{"compound": "ScSiTe3", "space_group": "R-3", "system": "temperature: 900, bands: hse06, carriers: electrons, doping: 19", "method": "AMSET without the carriers' screening of phonons (r2SCAN's bands fitted to HSE06's, with spin-orbit coupling)", "AMSET-predicted Seebeck coefficient α at 900 K for 10¹⁹ cm⁻³ electron doping [uV/K]": -502, "AMSET power factor at 900 K and optimal electron doping [μW/(cm K²)]": 26.8, "peak n-type thermoelectric power factor S²σ at 900 K along the most favorable axis, from AMSET [μW/(cm K²)]": 40.2, "AMSET n-type PF_best/PF_worst at 900 K and the optimal doping for the best axis": 1000, "zT_max (n-type, 900 K, assumed κ_lat)": 1.30}
{"compound": "B-V₂O₅", "space_group": "C2/c", "system": "temperature: 900, bands: hse06, carriers: electrons, doping: 19", "method": "AMSET without the carriers' screening of phonons (r2SCAN's bands fitted to HSE06's, with spin-orbit coupling)", "AMSET-predicted Seebeck coefficient α at 900 K for 10¹⁹ cm⁻³ electron doping [uV/K]": -529, "AMSET power factor at 900 K and optimal electron doping [μW/(cm K²)]": 8.3, "peak n-type thermoelectric power factor S²σ at 900 K along the most favorable axis, from AMSET [μW/(cm K²)]": 17.3, "AMSET n-type PF_best/PF_worst at 900 K and the optimal doping for the best axis": 10.8, "zT_max (n-type, 900 K, assumed κ_lat)": 0.55}
{"compound": "LaMo3O6", "space_group": "P-1", "system": "temperature: 900, bands: hse06, carriers: electrons, doping: 19", "method": "AMSET without the carriers' screening of phonons (r2SCAN's bands fitted to HSE06's, with spin-orbit coupling)", "AMSET-predicted Seebeck coefficient α at 900 K for 10¹⁹ cm⁻³ electron doping [uV/K]": -536, "AMSET power factor at 900 K and optimal electron doping [μW/(cm K²)]": 4.7, "peak n-type thermoelectric power factor S²σ at 900 K along the most favorable axis, from AMSET [μW/(cm K²)]": 11.7, "AMSET n-type PF_best/PF_worst at 900 K and the optimal doping for the best axis": 9.7, "zT_max (n-type, 900 K, assumed κ_lat)": 0.35}
{"compound": "Cs₂ZnO₂", "space_group": "Ibam", "system": "temperature: 900, bands: hse06, carriers: electrons, doping: 19", "method": "AMSET without the carriers' screening of phonons (r2SCAN's bands fitted to HSE06's, with spin-orbit coupling)", "AMSET-predicted Seebeck coefficient α at 900 K for 10¹⁹ cm⁻³ electron doping [uV/K]": -303, "AMSET power factor at 900 K and optimal electron doping [μW/(cm K²)]": 1.4, "peak n-type thermoelectric power factor S²σ at 900 K along the most favorable axis, from AMSET [μW/(cm K²)]": 1.5, "AMSET n-type PF_best/PF_worst at 900 K and the optimal doping for the best axis": 1.1, "zT_max (n-type, 900 K, assumed κ_lat)": 0.11}
{"compound": "Mg₅Bi₂Sb₈", "space_group": "I4₁22", "system": "temperature: 900, bands: hse06, carriers: electrons, doping: 19", "method": "AMSET without the carriers' screening of phonons (r2SCAN's bands fitted to HSE06's, with spin-orbit coupling)", "AMSET-predicted Seebeck coefficient α at 900 K for 10¹⁹ cm⁻³ electron doping [uV/K]": -412, "AMSET power factor at 900 K and optimal electron doping [μW/(cm K²)]": 31.7, "peak n-type thermoelectric power factor S²σ at 900 K along the most favorable axis, from AMSET [μW/(cm K²)]": 37.9, "AMSET n-type PF_best/PF_worst at 900 K and the optimal doping for the best axis": 2.0, "zT_max (n-type, 900 K, assumed κ_lat)": 1.82}
{"compound": "OsSi₂", "space_group": "Cmce", "system": "temperature: 900, bands: hse06, carriers: electrons, doping: 19", "method": "AMSET without the carriers' screening of phonons (r2SCAN's bands fitted to HSE06's, with spin-orbit coupling)", "AMSET-predicted Seebeck coefficient α at 900 K for 10¹⁹ cm⁻³ electron doping [uV/K]": -369, "AMSET power factor at 900 K and optimal electron doping [μW/(cm K²)]": 18.5, "peak n-type thermoelectric power factor S²σ at 900 K along the most favorable axis, from AMSET [μW/(cm K²)]": 29.1, "AMSET n-type PF_best/PF_worst at 900 K and the optimal doping for the best axis": 2.7, "zT_max (n-type, 900 K, assumed κ_lat)": 0.96}
{"compound": "ordered RbGa₀.₅Al₀.₅Sn₂", "space_group": "P2₁", "method": "AMSET without the carriers' screening of phonons (r2SCAN's bands fitted to HSE06's, with spin-orbit coupling)", "AMSET-predicted Seebeck coefficient α at 900 K for 10¹⁹ cm⁻³ electron doping [uV/K]": -363, "Fröhlich scattering rate for electrons in the pristine material at 900 K [per ps]": 22.4, "relative contribution of polar optical phonons to electron scattering in the pure crystal at 900 K [%]": 82}
{"compound": "Mg₁₁SnAs₈", "space_group": "P3̄m1", "system": "temperature: 900, bands: hse06, carriers: electrons, doping: 19", "method": "AMSET without the carriers' screening of phonons (r2SCAN's bands fitted to HSE06's, with spin-orbit coupling)", "AMSET-predicted Seebeck coefficient α at 900 K for 10¹⁹ cm⁻³ electron doping [uV/K]": -383, "AMSET power factor at 900 K and optimal electron doping [μW/(cm K²)]": 17.6, "peak n-type thermoelectric power factor S²σ at 900 K along the most favorable axis, from AMSET [μW/(cm K²)]": 22.4, "AMSET n-type PF_best/PF_worst at 900 K and the optimal doping for the best axis": 3.1, "zT_max (n-type, 900 K, assumed κ_lat)": 0.93}
{"compound": "Tl₄Ni₃PdO₁₄", "space_group": "R3̄m", "system": "temperature: 900, bands: hse06, carriers: electrons, doping: 19", "method": "AMSET without the carriers' screening of phonons (r2SCAN's bands fitted to HSE06's, with spin-orbit coupling)", "AMSET-predicted Seebeck coefficient α at 900 K for 10¹⁹ cm⁻³ electron doping [uV/K]": -652, "AMSET power factor at 900 K and optimal electron doping [μW/(cm K²)]": 10.9, "peak n-type thermoelectric power factor S²σ at 900 K along the most favorable axis, from AMSET [μW/(cm K²)]": 15.7, "AMSET n-type PF_best/PF_worst at 900 K and the optimal doping for the best axis": 13.9, "zT_max (n-type, 900 K, assumed κ_lat)": 0.83}
{"compound": "YZr₂Ni₃InBi₂", "space_group": "Imm2", "system": "temperature: 900, bands: hse06, carriers: electrons, doping: 19", "method": "AMSET without the carriers' screening of phonons (r2SCAN's bands fitted to HSE06's, with spin-orbit coupling)", "AMSET-predicted Seebeck coefficient α at 900 K for 10¹⁹ cm⁻³ electron doping [uV/K]": -232, "AMSET power factor at 900 K and optimal electron doping [μW/(cm K²)]": 108.4, "peak n-type thermoelectric power factor S²σ at 900 K along the most favorable axis, from AMSET [μW/(cm K²)]": 140.9, "AMSET n-type PF_best/PF_worst at 900 K and the optimal doping for the best axis": 1.5, "zT_max (n-type, 900 K, assumed κ_lat)": 1.86}
{"compound": "NaCu3O2", "space_group": "Ibam", "system": "temperature: 900, bands: hse06, carriers: electrons, doping: 19", "method": "AMSET without the carriers' screening of phonons (r2SCAN's bands fitted to HSE06's, with spin-orbit coupling)", "AMSET-predicted Seebeck coefficient α at 900 K for 10¹⁹ cm⁻³ electron doping [uV/K]": -497, "AMSET power factor at 900 K and optimal electron doping [μW/(cm K²)]": 10.1, "peak n-type thermoelectric power factor S²σ at 900 K along the most favorable axis, from AMSET [μW/(cm K²)]": 12.8, "AMSET n-type PF_best/PF_worst at 900 K and the optimal doping for the best axis": 1.9, "zT_max (n-type, 900 K, assumed κ_lat)": 0.55}
{"compound": "TlCuO", "space_group": "I4̄m2", "system": "temperature: 900, bands: hse06, carriers: electrons, doping: 19", "method": "AMSET without the carriers' screening of phonons (r2SCAN's bands fitted to HSE06's, with spin-orbit coupling)", "AMSET-predicted Seebeck coefficient α at 900 K for 10¹⁹ cm⁻³ electron doping [uV/K]": -437, "AMSET power factor at 900 K and optimal electron doping [μW/(cm K²)]": 8.8, "peak n-type thermoelectric power factor S²σ at 900 K along the most favorable axis, from AMSET [μW/(cm K²)]": 20.6, "AMSET n-type PF_best/PF_worst at 900 K and the optimal doping for the best axis": 5.9, "zT_max (n-type, 900 K, assumed κ_lat)": 0.52}